Simulation summary

| Formula | Symmetry | System | Functional | Remark | Result |
|---|---|---|---|---|---|
| gas-phase reaction MoHBr3 → MoBr2 + HBr | - | - | transition-state theory on ωB97M-V | not checked against measurements; unsure, as CCSD(T) disagrees; spin-contaminated; the products need a change of spin | base-10 logarithm of the high-pressure limiting rate constant (in s⁻¹) at 200 °C -11.7; base-10 logarithm of the high-pressure limiting rate constant (in s⁻¹) at 300 °C -7.1; base-10 logarithm of the high-pressure limiting rate constant (in s⁻¹) at 400 °C -3.9 |
| amorphous InGaZnO4 of low density (5.24 g/cm³) | - | Ga atom (bonded to 4 O; 3.70 Å from the defect) at an O vacancy holding one H (charge -1; as H on metal; the missing O was bonded to 1 In and 2 Zn; nearest metals Zn at 1.9 Å, In at 2.4 Å, Zn at 2.8 Å, Ga at 3.2 Å and Ga at 3.4 Å) | LAK on r2SCAN geometries | such values missed their lab check; a learned potential made the glass; metals trap two of the electrons, and in HSE06 such forms are almost never as stable as charge +1 | ⁷¹Ga quadrupole coupling constant (C_Q) 13.4 MHz |
| ferroelectric LiNbO3 | R3c | interstitial Mo | r2SCAN with HSE06 band edges | a lower state may be missing; an unsure finite-size correction; a charge may not be stable; the guest may have taken a host atom's site | E_ZPL (hole capture, initial charge +5) 2.69 eV; relaxation energy for hole capture in charge state +5 1.09 eV; average phonon energy for hole capture in charge state +5 73 meV; S (Huang–Rhys, lower bound) for h⁺ capture at q = +5 14.8; classical barrier for nonradiative hole capture in charge state +5 0.59 eV; free-to-bound emission linewidth at 300 K (hole capture in charge state +5) 0.71 eV |
| polar o-Hf0.5Zr0.5O2 co-doped on the cation sublattice with La (12.5%) and Ta (12.5%) | - | stress-free, one quasi-random Hf12Zr12La4Ta4O64 cell, uniform polarization reversal through the tetragonal structure | DFT (PBEsol) | not checked against measurements; the polar phase is strongly distorted | polarization reversal barrier 22.1 meV per formula unit; E_reversed − E_initial (dopants fixed in place) -7.8 meV per formula unit; switched charge density along c divided by two (Ps) 40.0 μC/cm² |
| alpha-GeTe | R3m | Ag on Ge's site | HSE06 + a hydrogenic model with r2SCAN's band mass | spin-orbit coupling matters here, and is left out; less sure for a partly filled d or f shell; this method missed its lab check | ε(0/-1) − Ev 0.00 eV; Ec − ε(0/-1) 0.73 eV |
| Al_5 cluster on the clean W-terminated WC(0001) surface | - | lowest form found, unreacted with the surface | r2SCAN+rVV10 | this method missed its lab check; a larger cell may hold a lower, longer shape | energy gain per atom on clustering of isolated adatoms (positive if clustering is favourable) 0.99 eV; adatom detachment energy (one atom, final state an isolated adatom) 1.25 eV; ΔE per atom relative to bulk metal -0.65 eV; Eb = (E_slab + n E_atom − E_cluster/slab)/n 4.39 eV; energy to split into supported clusters of 3 and 2 atoms 1.31 eV |
| Nb | Im-3m | slip by 1/2[1-11] on (110), under 2% compressive biaxial strain in the plane | DFT (r2SCAN) | not checked against measurements | γus (normal relaxation only) 641 mJ/m²; position of the unstable stacking fault as a fraction of the slip vector (normal relaxation only) 0.5; theoretical shear strength from the maximum slope of the γ-surface slip path, with relaxation only perpendicular to the slip plane 7.76 GPa |
| gas-phase bond cleavage in TeHI⁻ yielding TeI + H⁻ | - | - | ωB97M-V//ωB97X-D3(BJ) | not checked against measurements | dissociation energy D_0 3.70 eV |
| one S atom filling a single Ir vacancy 4.4 Å beneath the Al/Ir-terminated (110) facet of IrAl | - | - | rev-vdW-DF2 | this method missed its lab check on pure metals | incorporation energy of S in place of Ir (vs. gaseous H2S less H2 for S, crystalline Ir for the removed atom) 3.52 eV |
| amorphous SiO2 with 4.1 OH groups/nm² | - | Si atom (in SiH; bonded to H, and to 3 O of the surface) of the adsorbed product of the step O-H* + (O)2SiHCl* → (O)3SiH* + HCl (earlier: SiHCl3 binds at O-H and loses Cl as HCl, then the grafted group loses Cl as HCl to another O-H), coverage 0.69 per nm² | PBEsol ΔSCF on r2SCAN+rVV10 geometries | its lab check passed, but had no case like this; one small patch, and a learned potential made the glass; the surface is metastable, as it has a lower form; the product may have lower forms | Si 2p3/2 XPS binding energy referred to the vacuum level of the surface before adsorption and calibrated to a single measured peak 108.52 eV; ΔBE(Si 2p3/2) vs. the substrate peak -0.06 eV |
| hexagonal La2O3 | #164 | Ta interstitial defect | DD-RSH-CAM | a lower state may be missing; spin-orbit coupling matters here, and is left out; less sure for a partly filled d or f shell; r2SCAN misplaces the host's 4f levels; the host's gap may be too wide; this method missed its lab check | ε(+3/+2) − Ev 4.41 eV; Ec − ε(+3/+2) 1.88 eV; ε(+2/+1) − Ev 4.74 eV; Ec − ε(+2/+1) 1.54 eV |
| surface reaction PH(ads) → H(ads) + P(ads) on Co(0001) | - | - | harmonic transition-state theory on RPBE//rev-vdW-DF2 | the path may rise further; only an estimate, as no saddle converged | log10 k_fwd (s⁻¹) at 200 °C 11.9; log10 k_fwd (s⁻¹) at 300 °C 12.2; log10 k_fwd (s⁻¹) at 400 °C 12.3; log₁₀(k_−1/s⁻¹), reverse step, per site with θ = 1 for each reacting adsorbate, T = 300 °C 8.0 |
| HCl adsorbed on bare NiSi(010), in the setting Pnma, whose b is the shortest axis | - | coverage 0.89 per nm², intact | r2SCAN+rVV10 | not checked against measurements; the thin slab distorts; the surface is metastable, as it has a lower form; at best metastable, as a reacted form is lower in r2SCAN+rVV10 | electronic adsorption energy ΔE_ads, exothermic negative -0.34 eV |
| initially bare monoclinic HfO2 (-111) surface after exchanging 5.3 O nm⁻² for 2 F apiece | - | removal of one surface atom as HfF4(g), 1.31 nm² cell | HSE06//r2SCAN+rVV10 | not checked against measurements; an upper bound | removal energy at the easiest site found, with any ligands taken from the surface 4.09 eV |
| intermetallic LaPd | #63 | r2SCAN structure, axes a < c < b | DFT (PBEsol) | - | a-axis ρ₀λ figure of merit in the constant-mean-free-path approximation 13.3 ×10⁻¹⁶ Ω m²; resistivity–mean free path product for transport along b, constant-λ approximation 16.9 ×10⁻¹⁶ Ω m²; c-axis ρ₀λ figure of merit in the constant-mean-free-path approximation 9.40 ×10⁻¹⁶ Ω m²; ratio λ/⟨σ⟩ of mean free path to direction-averaged conductivity (constant λ) 12.5 ×10⁻¹⁶ Ω m² |
| elementary step SiH2OC(CH3)(CHC(CH3)(O))* → SiHOC(CH3)(CHC(CH3)(O))* + H* over the Ir(211) slab | - | - | RPBE//rev-vdW-DF2 | not checked against measurements; a pose with a barely broken bond is lower | reaction energy for separately adsorbed reactants and products -1.11 eV |